Computed values

Calculations on the zinc platinum oxide ZnPtO3 (space group R-3) with r2SCAN yield a bulk modulus B of 182 GPa.
Calculations on PdAu6Tl (space group I4/mmm) with r2SCAN yield an atomic volume of 18.0 Å³ per atom.
Calculations on a MoB2O6(010) slab (space group P2/c) with r2SCAN+U+rVV10 yield an IP of 8.65 eV.
With r2SCAN+rVV10, we obtain for GeSi7 (space group P21) an atomic volume of 20.5 Å³ per atom.
With G0W0@r2SCAN (with r2SCAN's spin-orbit coupling added), we obtain for Lu3O3(OH)Se (space group R-3m) a computed minimum direct band gap (G0W0+SOC) of 3.52 eV and a computed energy of the minimum direct gap above E_g in G₀W₀ with SO coupling of 0.00 eV.
With HSE06, we obtain for CsGaSi3P4 (space group P21/m) a computed E_g of 2.10 eV.
Calculations on a Hf3Si2N6(0001) slab (space group R-3m) with r2SCAN (remark: on (0001), O nearest to Si, H to N) yield a ΔE‡_diss(H2O*, r²SCAN) of 0.01 eV.
With a search for surface states (r2SCAN), we obtain for Be4ZrN4 (space group P2/c) (remark: may differ on a face or cut of like energy) a computed combined extension of occupied and unoccupied surface states into the gap of 0.00 eV, a computed extent of occupied surface states into the band gap of 0.00 eV and a computed extent of unoccupied surface states into the band gap of 0.00 eV.
Calculations on Ti7V2Sn2C6N2 (space group P-3m1) with r2SCAN (remark: the magnetic order is undecided) yield a largest site-resolved magnetic moment of 0.27 μB, a saturation magnetization of 0.08 T, a magnitude of the spin polarisation of the Fermi-level density of states of 33 % and an E(lowest non-FM order) − E(FM) of 0.7 meV per magnetic atom.
With HSEsol, we obtain for Ag15CuCd8Ge8Se32 (space group P-4) an atomic volume of 25.4 Å³ per atom.
Calculations on the lithium tungsten oxide Li2WO4 (space group Fd-3m) with r2SCAN yield a computed minimum direct band gap of 5.27 eV.
Calculations on the cesium niobium nitride CsNbN2 (space group I-42d) with r2SCAN yield an E_form of -1.01 eV atom⁻¹.
With r2SCAN, we obtain for a (001) slab of scandium platinum germanide ScPt5Ge (space group P4/mmm) a WF of 5.11 eV.
With RPBE, we obtain for a (111) slab of palladium copper antimonide Pd12Cu3Sb4 (space group I-43d) a RPBE adsorption energy of H of -0.37 eV, a RPBE adsorption energy of S of -1.03 eV and a difference in energy of adsorption (H minus S) at the GGA-RPBE level of 0.66 eV.
Calculations on Ba2Be2HfO6 (space group R-3m) with r2SCAN yield an atomic volume of 13.3 Å³ per atom.
Calculations on the cadmium beryllium oxide Cd3BeO4 (space group Pmn21) with r2SCAN yield a bulk modulus B of 129 GPa.
Calculations on Si4N5 (space group C2/m) (compare: mixture) with RPBE against the same mixture relaxed again yield a ΔE_RPBE vs. competing-phase mixture of 64 meV per atom.
Calculations on a Cd_Ag center in AgHF2 (space group I4/mcm) with a hydrogen-like model (on r2SCAN's band mass) (remark: a hydrogen-like estimate) yield a donor transition level of the dopant below the conduction-band minimum of 0.06 eV and a distance of the deepest charge transition level from the closer band edge of 0.06 eV.
With r2SCAN, we obtain for Zr7Ni8Sb8 (space group F-43m) a bulk modulus B of 125 GPa.
With r2SCAN, we obtain for the cadmium zinc selenide CdZn7Se8 (space group F-43m) a magnetization M of 0.00 μ_B/atom.
Calculations on IrSiP (space group Pmn21) with HSE06 yield a computed minimum direct band gap of 1.09 eV and a computed SOC-corrected band gap of 0.36 eV.
Calculations on a (0001) slab of yttrium niobium selenide YNb3Se6 (space group P6322) with RPBE yield a non-dissociative CO2 adsorption energy with the RPBE functional of -1.09 eV.
With HSE06, we obtain for Zr2N2Se (space group P-3m1) an E_form of -1.79 eV atom⁻¹.
Calculations on the magnesium hafnium oxide MgHfO3 (space group P63cm) with r2SCAN yield an E_form of -3.49 eV atom⁻¹.